Computed values

According to r²SCAN+rVV10 shifted to the HSE06 gap, K$_{2}$PbI$_{2}$F$_{2}$ in I4/mmm has an E$_{onset}$ (direct absorption, α = 1/μm) of 3.93 eV, a calculated E$_{onset}$ − E$_{g}$ of 0.04 eV, an E$_{onset}$ (direct absorption, α = 10/μm) of 4.64 eV, a direct absorption coefficient at 589 nm of 0.00 per μm and a maximum theoretical PV efficiency for a 0.5-micrometer-thick absorber (direct absorption only) of 0.1 %.
According to r2SCAN meta-GGA, the potassium calcium yttrium bromide KCaYBr$_{6}$ in P$\bar{3}$1c has a r²SCAN energy gap without spin-orbit interaction of 4.90 eV.